| Formula | Case | Theory | Remark | Result |
|---|---|---|---|---|
| reaction RhCl(CO)₂* + H* → Rh(CO)₂* + HCl* on the Rh(100) surface | - | harmonic transition-state theory on rev-vdW-DF2 | this method missed its lab check on barriers; close to its periodic image, so may depend on the cell's size; the path's real top is probably higher; only an estimate, as no saddle converged; a reactant or product has no intact minimum | log10 of the forward rate constant in s⁻¹ at 200 °C, per site at unit coverages -2.2; log10 of the forward rate constant in s⁻¹ at 300 °C, per site at unit coverages 0.7; log10 of the forward rate constant in s⁻¹ at 400 °C, per site at unit coverages 2.8 |
| elementary step CH₂CH(CH₂)NC(CH₂)NC(CH₂)CH₂* → CH₂C(CH₂)NC(CH₂)N* + CH₂CHCH₂* over (Ni,Si)-terminated NiSi(010) indexed with b < a < c | - | harmonic transition-state theory on rev-vdW-DF2 | this method missed its lab check on barriers | lg(k_fwd/s⁻¹) at 200 °C 3.9; lg(k_fwd/s⁻¹) at 300 °C 5.7; lg(k_fwd/s⁻¹) at 400 °C 6.9 |
| step Ir(acac)3* → Ir(CH₃C(O)CC(CH₃)O)(acac)2* + H* on an Ir(211) slab carrying 5.5 preadsorbed H per nm² | 1.82 nm² cell, acac: acetylacetonate | harmonic transition-state theory on rev-vdW-DF2 | this method missed its lab check on clean surfaces' barriers; may be too fast, as any rise to the separated fragments isn't counted | lg(k_fwd/s⁻¹) at 200 °C 4.9; lg(k_fwd/s⁻¹) at 300 °C 6.4; lg(k_fwd/s⁻¹) at 400 °C 7.5 |
| reaction Cu(dmap)2* + H* → Cu(dmap)* + Hdmap* on Al/Cu-terminated θ-CuAl2(101) | Hdmap: 1-dimethylamino-2-propanol, dmap: 1-dimethylamino-2-propoxide | harmonic transition-state theory on rev-vdW-DF2 | this method missed its lab check on barriers; a bond is so stretched that an adsorbate may be little more than its pieces; the barrier may be far too high, as the path may not begin at the reactant's lowest pose; only an estimate, as no saddle converged | log10 of the forward rate constant in s⁻¹ at 200 °C, per site at unit coverages 5.1; log10 of the forward rate constant in s⁻¹ at 300 °C, per site at unit coverages 6.5; log10 of the forward rate constant in s⁻¹ at 400 °C, per site at unit coverages 7.5 |
| reaction Ru(CH2CHCH2)2(cod)* → Ru(CH2CHCH2)(CH2CCH2)(cod)* + H* on Ru(0001) precovered with 1.9 CH2CHCH2 per nm² | 1.59 nm² cell, cod: 1,5-cyclooctadiene | harmonic transition-state theory on rev-vdW-DF2 | this method missed its lab check on clean surfaces' barriers; may be too fast, as any rise to the separated fragments isn't counted | lg(k_fwd/s⁻¹) at 200 °C 7.1; lg(k_fwd/s⁻¹) at 300 °C 8.2; lg(k_fwd/s⁻¹) at 400 °C 9.0 |
| Al(CH₃)₂BrCl* → Al(CH₃)BrCl* + CH₃* on aluminum-terminated D0₂₃-phase ZrAl₃(110) | - | harmonic transition-state theory on r2SCAN+rVV10//rev-vdW-DF2 | the same calculation in rev-vdW-DF2 missed its lab check on barriers | lg(k_fwd/s⁻¹) at 200 °C -0.3; lg(k_fwd/s⁻¹) at 300 °C 1.8; lg(k_fwd/s⁻¹) at 400 °C 3.3; lg(k_rev/s⁻¹) at 300 °C, site-normalised, unit coverages -2.8 |
| surface reaction Ta(CH₃)₃Cl₂(ad) → Ta(CH₃)₂Cl₂(ad) + CH₃(ad) on Si-terminated TaSi₂(101̄2) after deposition of 11.8 Si atoms/nm² | 1.53 nm² cell | harmonic transition-state theory on RPBE//rev-vdW-DF2 | the surface itself rearranges; no saddle, as the path falls straight to the products; may be too fast, as any rise to the separated fragments isn't counted; further bonds break past the saddle; the reactant is unbound in this method, so this means little | lg(k_fwd/s⁻¹) at 200 °C 8.5; lg(k_fwd/s⁻¹) at 300 °C 8.9; lg(k_fwd/s⁻¹) at 400 °C 9.1 |
| elementary step Mo(C₆H₆)₂* → Mo(C₆H₆)* + C₆H₆* over Mo/Si-terminated MoSi₂(110) (tetragonal phase) | - | harmonic transition-state theory on r2SCAN+rVV10//rev-vdW-DF2 | the same calculation in rev-vdW-DF2 missed its lab check on barriers; DFT didn't follow the whole path | lg(k_fwd/s⁻¹) at 200 °C -1.3; lg(k_fwd/s⁻¹) at 300 °C 1.1; lg(k_fwd/s⁻¹) at 400 °C 2.7; lg(k_rev/s⁻¹) at 300 °C, site-normalised, unit coverages -17.3; log10 of the reactive uptake coefficient per gas-surface collision at T = 300 °C -7.2 |